DFT results

Sr2ZnO3 (space group #71) was studied in r²SCAN, where its calculated smallest direct gap equals 1.489 eV.